cubic Pd3AgB (Pm-3m) by r2SCAN meta-GGA -> interband imaginary permittivity ε″ at 3 eV 7.6, interband imaginary permittivity ε″ at 5 eV 4.0
tetragonal RhPd5 (P4/mmm) by r2SCAN meta-GGA -> interband imaginary permittivity ε″ at 0.5 eV 105, interband imaginary permittivity ε″ at 0.75 eV 67, interband imaginary permittivity ε″ at 1 eV 45, interband imaginary permittivity ε″ at 1.25 eV 36, interband imaginary permittivity ε″ at 1.5 eV 30, interband imaginary permittivity ε″ at 2 eV 20
Sc3HfZr2N6 (C2/m) by r2SCAN meta-GGA -> interband imaginary permittivity ε″ at 0.5 eV 6.9, interband imaginary permittivity ε″ at 0.75 eV 2.8, interband imaginary permittivity ε″ at 1 eV 2.3, interband imaginary permittivity ε″ at 1.25 eV 1.6, interband imaginary permittivity ε″ at 1.5 eV 1.1, interband imaginary permittivity ε″ at 2 eV 0.47
Cu4ZnSn (F-43m) by r2SCAN meta-GGA -> interband imaginary permittivity ε″ at 3 eV 11, interband imaginary permittivity ε″ at 5 eV 7.2
tetragonal La2Rh2Cd (P4/mbm) by r2SCAN meta-GGA -> interband imaginary permittivity ε″ at 0.5 eV 80, interband imaginary permittivity ε″ at 0.75 eV 44, interband imaginary permittivity ε″ at 1 eV 33, interband imaginary permittivity ε″ at 1.25 eV 33, interband imaginary permittivity ε″ at 1.5 eV 31, interband imaginary permittivity ε″ at 2 eV 23
orthorhombic Pd6Ag5As (Immm) by r2SCAN meta-GGA -> interband imaginary permittivity ε″ at 0.5 eV 71, interband imaginary permittivity ε″ at 0.75 eV 53, interband imaginary permittivity ε″ at 1 eV 36, interband imaginary permittivity ε″ at 1.25 eV 29, interband imaginary permittivity ε″ at 1.5 eV 22, interband imaginary permittivity ε″ at 2 eV 16
cubic Ag3BiO4 (P-43n) by r2SCAN meta-GGA -> interband imaginary permittivity ε″ at 0.5 eV 30, interband imaginary permittivity ε″ at 0.75 eV 13, interband imaginary permittivity ε″ at 1 eV 5.1, interband imaginary permittivity ε″ at 1.25 eV 0.81, interband imaginary permittivity ε″ at 1.5 eV 1.5, interband imaginary permittivity ε″ at 2 eV 2.0
monoclinic Sc6BS5 (C2/m) by r2SCAN meta-GGA -> interband imaginary permittivity ε″ at 3 eV 4.3, interband imaginary permittivity ε″ at 5 eV 7.3
orthorhombic Ta4W3Al (Pmmm) by r2SCAN meta-GGA -> interband imaginary permittivity ε″ at 3 eV 19, interband imaginary permittivity ε″ at 5 eV 17
BaNi4As2 (R-3m) by r2SCAN meta-GGA -> interband imaginary permittivity ε″ at 0.5 eV 51, interband imaginary permittivity ε″ at 0.75 eV 34, interband imaginary permittivity ε″ at 1 eV 29, interband imaginary permittivity ε″ at 1.25 eV 22, interband imaginary permittivity ε″ at 1.5 eV 19, interband imaginary permittivity ε″ at 2 eV 11
Ca2AuZn3Al4 (P-4m2) by r2SCAN meta-GGA -> interband imaginary permittivity ε″ at 0.5 eV 61, interband imaginary permittivity ε″ at 0.75 eV 32, interband imaginary permittivity ε″ at 1 eV 20, interband imaginary permittivity ε″ at 1.25 eV 14, interband imaginary permittivity ε″ at 1.5 eV 14, interband imaginary permittivity ε″ at 2 eV 18
hexagonal Sc3Pd5In (P63/mcm) by r2SCAN meta-GGA -> interband imaginary permittivity ε″ at 3 eV 12, interband imaginary permittivity ε″ at 5 eV 9.3
rhombohedral BaPdZn2 (R3m) by r2SCAN meta-GGA -> interband imaginary permittivity ε″ at 3 eV 5.3, interband imaginary permittivity ε″ at 5 eV 3.5
orthorhombic Pt3Ga2Bi (Cmcm) by r2SCAN meta-GGA -> interband imaginary permittivity ε″ at 0.5 eV 127, interband imaginary permittivity ε″ at 0.75 eV 73, interband imaginary permittivity ε″ at 1 eV 44, interband imaginary permittivity ε″ at 1.25 eV 32, interband imaginary permittivity ε″ at 1.5 eV 21, interband imaginary permittivity ε″ at 2 eV 15
tetragonal Ca2MgZn4Ga3 (P-4m2) by r2SCAN meta-GGA -> interband imaginary permittivity ε″ at 3 eV 14, interband imaginary permittivity ε″ at 5 eV 4.9
cubic CaPd4Bi (F-43m) by r2SCAN meta-GGA -> interband imaginary permittivity ε″ at 3 eV 12, interband imaginary permittivity ε″ at 5 eV 6.4
hexagonal TaRuSi (P-62m) by r2SCAN meta-GGA -> interband imaginary permittivity ε″ at 0.5 eV 49, interband imaginary permittivity ε″ at 0.75 eV 53, interband imaginary permittivity ε″ at 1 eV 28, interband imaginary permittivity ε″ at 1.25 eV 29, interband imaginary permittivity ε″ at 1.5 eV 23, interband imaginary permittivity ε″ at 2 eV 28
monoclinic La3Mg7Ir4 (C2/m) by r2SCAN meta-GGA -> interband imaginary permittivity ε″ at 3 eV 14, interband imaginary permittivity ε″ at 5 eV 5.6
CaAg2Al (Pnma) by r2SCAN meta-GGA -> interband imaginary permittivity ε″ at 0.5 eV 47, interband imaginary permittivity ε″ at 0.75 eV 50, interband imaginary permittivity ε″ at 1 eV 49, interband imaginary permittivity ε″ at 1.25 eV 36, interband imaginary permittivity ε″ at 1.5 eV 29, interband imaginary permittivity ε″ at 2 eV 19
La2Ir4GaSb3 (P-4m2) by r2SCAN meta-GGA -> interband imaginary permittivity ε″ at 3 eV 12, interband imaginary permittivity ε″ at 5 eV 8.8
Au5Si2Bi2 (P-1) by r2SCAN meta-GGA -> interband imaginary permittivity ε″ at 3 eV 12, interband imaginary permittivity ε″ at 5 eV 6.8
D022-MgAl3 by r2SCAN meta-GGA -> interband imaginary permittivity ε″ at 0.5 eV 65, interband imaginary permittivity ε″ at 0.75 eV 79, interband imaginary permittivity ε″ at 1 eV 76, interband imaginary permittivity ε″ at 1.25 eV 37, interband imaginary permittivity ε″ at 1.5 eV 27, interband imaginary permittivity ε″ at 2 eV 37
tetragonal MgRh2Sb (I4/mmm) by r2SCAN meta-GGA -> interband imaginary permittivity ε″ at 3 eV 13, interband imaginary permittivity ε″ at 5 eV 6.0
tetragonal Y5Pd4In (P4/mmm) by r2SCAN meta-GGA -> interband imaginary permittivity ε″ at 0.5 eV 53, interband imaginary permittivity ε″ at 0.75 eV 20, interband imaginary permittivity ε″ at 1 eV 16, interband imaginary permittivity ε″ at 1.25 eV 15, interband imaginary permittivity ε″ at 1.5 eV 16, interband imaginary permittivity ε″ at 2 eV 11
orthorhombic NbPS (Immm) by r2SCAN meta-GGA -> interband imaginary permittivity ε″ at 3 eV 18, interband imaginary permittivity ε″ at 5 eV 16
monoclinic InTaI6 (C2/m) by r2SCAN+rVV10 -> interband imaginary permittivity ε″ at 3 eV 4.7, interband imaginary permittivity ε″ at 5 eV 4.3
trigonal Hf3TiAs4 (P3m1) by r2SCAN meta-GGA -> interband imaginary permittivity ε″ at 3 eV 11, interband imaginary permittivity ε″ at 5 eV 9.5
monoclinic AgAu5 (Cm) by r2SCAN meta-GGA -> interband imaginary permittivity ε″ at 3 eV 7.3, interband imaginary permittivity ε″ at 5 eV 4.3
rhombohedral Mg8Ag6In (R-3) by r2SCAN meta-GGA -> interband imaginary permittivity ε″ at 0.5 eV 85, interband imaginary permittivity ε″ at 0.75 eV 29, interband imaginary permittivity ε″ at 1 eV 23, interband imaginary permittivity ε″ at 1.25 eV 19, interband imaginary permittivity ε″ at 1.5 eV 16, interband imaginary permittivity ε″ at 2 eV 11
orthorhombic SrYAuSi3 (Fmmm) by r2SCAN meta-GGA -> interband imaginary permittivity ε″ at 0.5 eV 15, interband imaginary permittivity ε″ at 0.75 eV 16, interband imaginary permittivity ε″ at 1 eV 17, interband imaginary permittivity ε″ at 1.25 eV 13, interband imaginary permittivity ε″ at 1.5 eV 14, interband imaginary permittivity ε″ at 2 eV 15
rhombohedral Rb4Au7Sn2 (R-3m) by r2SCAN meta-GGA -> interband imaginary permittivity ε″ at 3 eV 8.0, interband imaginary permittivity ε″ at 5 eV 3.6
rhombohedral Ti4MoC4N (R-3m) by r2SCAN meta-GGA -> interband imaginary permittivity ε″ at 3 eV 16, interband imaginary permittivity ε″ at 5 eV 11